HSE06 gives interstitial N in wurtzite GaN [P63mc] (charge +1, spin 1, about Cs symmetry) (remark: such values missed their lab check; not corrected for spin contamination; values under 150 MHz may be the supercell's) a D_SS of 17468 MHz and a magnitude of the zero-field splitting parameter E (spin-spin contribution only) of 60 MHz. PBE0-D3(BJ)//ωB97X-D3(BJ) predicts that Cl⁺ fragment ion production via e⁻ + MoCl₂(CO)₃ → MoCl(CO)₃ + Cl⁺ + 2e⁻ in the gas phase (remark: not checked against measurements; a ground state's spin is unsure) has a thermochemical threshold at 0 K of 16.02 eV. r²SCAN+rVV10 predicts that a short-circuited capacitor of (001)-oriented monoclinic HfO₂ (space group P21/c) with (110)-oriented molybdenum electrodes (8 cation planes thick, clamped to the polar phase's lattice, twofold axis a along the polar phase's long axis, bcc Mo strained to fit the film, abrupt single-domain model) (remark: not checked against measurements) has a total energy of the capacitor minus that of its polar-film counterpart of -14 meV per formula unit and a part of the energy relative to the polar capacitor that comes from the two interfaces and the field of 0.25 J/m². r²SCAN+rVV10 gives the reaction O-H* + Ru(C6H6)(chd) → O-Ru(chd)(C6H6·H)* (Ru(C6H6)(chd) = (benzene)(1,3-cyclohexadiene)ruthenium) on amorphous HfO₂ with 6.7 OH/nm² (slab cell with a surface area of 1.19 nm²) (remark: not checked against measurements; one patch of a glass that a learned potential made) a reaction energy from the separated reactants to the adsorbed products, with the surface annealed of -0.29 eV. harmonic transition-state theory on r²SCAN+rVV10//rev-vdW-DF2 predicts that the reaction COH* → CO* + H* on Al-terminated θ-CuAl2(001) (remark: the same calculation in rev-vdW-DF2 missed its lab check on barriers) has a log10 k_f(200 °C) in s⁻¹ of 2.9, a log10 k_f(300 °C) in s⁻¹ of 4.6, a log10 k_f(400 °C) in s⁻¹ of 5.7 and a log10 of the site-normalized backward rate constant in s⁻¹ at unit coverages, 300 °C of 3.3. vdW-DF2 predicts that SiH2(NMe2)2 adsorbed on bare Ir(111) (coverage 0.98 per nm², reacted: split into SiC4H12N2 (on Ir) and 2 × H (on Ir), 2 Si-H bonds opened) (remark: the same calculation in r2SCAN+rVV10 missed its lab check; other products may be lower) has a ΔE_ads, reactive, from the gas phase (exothermic < 0) of -2.13 eV. PBEsol at r²SCAN's lattice predicts that the C-Si pair (C_{O}–Si_{Zr}) in m-zirconium dioxide (charge +2, at a 3-fold site of O, C1 symmetry, local vibrational mode: the 2nd highest of 2) (remark: its lab check passed, but had no case like this) has a mode frequency (harmonic) of 878 1/cm. HSE06 on r²SCAN+rVV10 geometries gives Y-doped wurtzite GaN with Y on 50% of cation sites (0 GPa, one Ga₂₄Y₂₄N₄₈ quasirandom supercell, lowest of the unconstrained ferroelectric switching paths found, 48 formula units) a theoretical band-gap energy (at the transition state) of 2.70 eV. transition-state theory on r²SCAN+rVV10 (no better than guessing on published processes) predicts that the initial uptake of RuO4 after the inhibitor pyridine (100 Pa; a full layer wherever it stays) on pristine Cu(111) against a methylated amorphous SiO₂ model of SiOCH bearing 2.8 Si-CH₃ and 1.4 OH groups per nm² (precursor gas at 10 Pa) (remark: this method missed its lab check on sticking probabilities; first steps on ideal surfaces, not a film's selectivity; one patch of a glass that a learned potential made; the slab may have a lower form; this approach missed its lab check on selectivity; uptake on Cu(111) is rough; uptake on SiOCH may be too low) has an orders of magnitude by which uptake on Cu(111) is faster than on SiOCH at 150 °C of 13.2, an orders of magnitude by which uptake on Cu(111) is faster than on SiOCH at 250 °C of 11.5 and an orders of magnitude by which uptake on Cu(111) is faster than on SiOCH at 350 °C of 10.2. B2GP-PLYP-D3(BJ)//ωB97X-D3(BJ) gives gaseous WI2⁻ (sextet, anion of: tungsten diiodide) an electronic energy of the quartet relative to the sextet of 0.48 eV. HSE06-D3(BJ)//r²SCAN+rVV10 gives the reaction O-H* + Hf(OtBu)4 → O-Hf(OtBu)3* + tBuOH (Hf(OtBu)4 = tetrakis(tert-butoxo)hafnium) on Cu2O(100) with 5.6 bridging OH per nm² (a model of copper's native oxide) (1.43 nm² cell) (remark: r2SCAN+rVV10 missed its lab check on barriers; crowded by its periodic images) an E_TS relative to the separated reactants of -1.13 eV. r²SCAN+rVV10 on rescaled r²SCAN geometries predicts that H bound to the C vacancy in zirconium monocarbide [Fm3̄m] (remark: not checked against measurements) has a log10 of the vacancy concentration per host atom required to trap 50% of the H at 100 °C of -24.8, a log10 of the vacancy concentration per host atom required to trap 50% of the H at 400 °C of -13.7 and a log10 of the vacancy concentration per host atom required to trap 50% of the H at 800 °C of -8.6. optB88-vdW//rev-vdW-DF2 predicts that the reaction Ru(acac)2(CO)* → Ru(acac)2* + CO* on Ru(10-11) (acac: acetylacetonate) (remark: this method puts whole depositions too far uphill) has a ΔE_r (each adsorbed species calculated separately) of 0.08 eV. ωB97M-V//ωB97X-D3(BJ) predicts that the gas-phase dissociative electron attachment e⁻ + Sn(hmds) → Sn⁻ + hmds (hmds: bis(trimethylsilyl)amido) (remark: not checked against measurements) has a thermochemical threshold at 0 K of 2.10 eV. detailed balance with unit sticking on optB88-vdW//rev-vdW-DF2 predicts that adsorbed MoOI₄ on Mo(321) (remark: the same calculation in rev-vdW-DF2 missed its lab check on binding energies; some starts fell apart, so it may be short-lived) has a log₁₀ of the desorption rate coefficient in s⁻¹ at 200 °C of -68.4, a log₁₀ of the desorption rate coefficient in s⁻¹ at 300 °C of -53.3 and a log₁₀ of the desorption rate coefficient in s⁻¹ at 400 °C of -42.7. one-shot HSE06 on r²SCAN+rVV10 orbitals and geometries gives a T-phase (P42/nmc) Hf₀.₅Zr₀.₅O₂ (100) film with 16 layers of metal ions and vacuum on both sides (Miller indices referred to a 3.6 × 3.6 × 5.2 Å cell, alternating Hf and Zr planes, clean surface) (remark: not checked against measurements) a surface formation energy (mean of both faces) of 1.26 J m⁻², a total energy relative to the bulk m-phase (P21/c) of 308.1 meV per cation and an energy of the parent bulk crystal relative to the bulk monoclinic (P21/c) phase of 125.5 meV per cation. ωB97M-V//r²SCAN+rVV10 gives HfCl4 adsorbed on a full inhibitor layer of trimethoxy(phenyl)silane (bound by SiPh(OMe)3 + H* → SiC8H11O2* + CH4O; 2.1 per nm²), less one molecule per cell, on amorphous SiO₂ with 4.1 OH/nm² (slab cell with a surface area of 1.45 nm²) (remark: not checked against measurements; one patch of a glass that a learned potential made; the reference layer relaxed to a lower form; the slab has a lower form) a molecular E_ads, negative for exothermic adsorption of -1.45 eV. r²SCAN+rVV10 predicts that wurtzite AlN with Ca on 8.33% of the cation sites and Ge on 8.33% of the cation sites (stress-free, one quasi-random Al40Ca4Ge4N48 cell) has a cell volume normalised by the number of cation sites of 21.83 Å³, a lattice parameter ratio c/a of 1.603 and a mean wurtzite internal parameter u of 0.3815. scalar-relativistic r²SCAN predicts that an isolated pair of neutral Al and Mn atoms (lowest electronic state found, positive if the Mn end is positive) has a dipole moment at a separation of 0.15 Å of -1.09 D, a dipole moment at a separation of 0.2 Å of -0.78 D, a dipole moment at a separation of 0.25 Å of -0.99 D, a dipole moment at a separation of 0.3 Å of 5.49 D, a dipole moment at a separation of 0.35 Å of 5.56 D and a dipole moment at a separation of 0.4 Å of 4.98 D. B3LYP-D4/C-PCM with no outer waters predicts that [Ru(C₂H₂N₃)(H₂O)₅]⁺(aq) (octahedral, singlet, ligand bound by 1 ring N; ligand, in any protonation state: 1,2,4-triazole) has a harmonic wavenumber of the highest-frequency mode of 3816 1/cm. r²SCAN+rVV10//PBE0-D3(BJ) predicts that the gas-phase reaction Al(MeCp)(CH3)2 → Al(MeCp) + C2H6 (remark: not checked against measurements) has an enthalpy change for the reaction at 298 K of 69.5 kJ/mol. HSE06 gives an aluminum–oxygen divacancy (V_{Al}–V_{O}) in theta-aluminum oxide [C2/m] (charge +2, spin 3/2, on the Al site with 4 O at a mean 1.77 Å and the O site with 3 Al at a mean 1.83 Å, about Cs symmetry, nucleus: Al with 6 O at 1.85 to 1.93 Å, part of the defect, 3.52 Å from the atom with the most spin) (remark: the ground state is unsure; the isotropic part lacks core polarization) an aluminum-27 A-tensor principal value closest to zero of -19.6 MHz, an aluminum-27 A-tensor principal value ranked second by magnitude of -20.7 MHz and a largest-magnitude principal value of the ²⁷Al hyperfine tensor of -21.2 MHz. HSE06 gives a Si dangling bond (backed by two Si and one Ge) near the interface of nitrided SiO2 on Si0.75Ge0.25(110) strained to Si (1.0 Å into the Si0.75Ge0.25 from interface 2) (remark: one site in one model) a total spin moment in charge state -1 of 0.00 μ_B, a length of the shortest bond formed by the Si atom, with Si, in the -1 charge state of 2.347 Å and an intrinsic atomic orbital (IAO) partial charge of Si in charge state -1 of -0.29 e. r²SCAN-D4//ωB97X-D3(BJ) predicts that the gas-phase dissociative ionization e⁻ + TaCl4(NEtMe) → TaCl4⁺ + NEtMe + 2 e⁻ (remark: not checked against measurements) has a thermochemical threshold at 0 K of 10.17 eV.